crystal, system, functional, remark, mean anion–cation relative displacement [angstrom], mean effective charge of an anion over its switching displacement [e]
wurtzite AlN with Mg on 16.7% of the cation sites and Si on 16.7% of the cation sites, "(0001) film at -1% biaxial strain, one quasi-random Al32Mg8Si8N48 cell, uniform polarization reversal through the layered hexagonal structure", r2SCAN+rVV10, -, 1.211, -2.96
polar Pca2₁ Hf0.5Zr0.5O2 containing Sc on 12.5% of cation sites together with compensating O-site vacancies on 3.12% of O sites, "uniform switching with polar-spacer interchange, (111) film, ε_biax = 0%, one quasirandom Hf14Zr14Sc4O62 cell", r2SCAN+rVV10, -, 0.448, -1.96
polar Pca2₁ HfO2 containing Y on 12.5% of cation sites together with compensating O-site vacancies on 3.12% of O sites, "(001)-oriented film at 0% epitaxial strain, biaxial, one Hf28Y4O62 special quasirandom structure, uniform switching through the Pbcm phase, oxygen ions passing through the cation planes", r2SCAN+rVV10, -, 0.757, -2.02
polar orthorhombic (Pca21) Hf0.5Zr0.5O2 with Tb on 6.25% of the cation sites and compensating vacancies on 1.56% of the O sites, "stress-free, one quasi-random Hf15Zr15Tb2O63 cell, uniform polarization reversal with the polar and spacer layers swapping roles", r2SCAN+rVV10, -, 0.534, -1.96
polar Pca2₁ Hf0.25Zr0.75O2 containing La on 6.25% of cation sites together with compensating O-site vacancies on 1.56% of O sites, "fully relaxed, one Zr23Hf7La2O63 SQS, uniform switching through the tetragonal P4_2/nmc structure", r2SCAN+rVV10, -, 0.519, -1.96
polar Pca2₁ HfO2 containing Gd on 12.5% of cation sites together with compensating O-site vacancies on 3.12% of O sites, "ε = 0% (biaxial), (111) film, Hf28Gd4O62 SQS supercell, uniform P reversal along the tetragonal-mediated path", r2SCAN+rVV10, the tetragonal structure is distorted, 0.410, -1.99
"Ga,V-codoped polar orthorhombic ZrO2 (Pca2₁) with 3.12% Ga and 3.12% V on the cation sites", "fully relaxed, one Zr30GaVO64 SQS, uniform switching through the tetragonal P4_2/nmc structure", r2SCAN+rVV10, -, 0.500, -1.95
polar orthorhombic (space group No. 29) HfO2 co-substituted with La (12.5% of cation sites) and Si (6.25% of cation sites) plus compensating O-site vacancies (3.12% of O sites), "stress-free boundary conditions, one quasirandom Hf26La4Si2O62 simulation cell, whole-cell polarization switching that swaps polar and spacer layers", r2SCAN+rVV10, -, 0.442, -1.94
wurtzite GaN co-doped with Zn (16.7% of cation sites) and Si (16.7% of cation sites), "(0001) layer under equibiaxial strain of 0%, one Ga32Zn8Si8N48 special quasi-random cell, domain-wall-free polarity inversion through the h-BN-like layered structure", r2SCAN+rVV10, -, 1.269, -2.97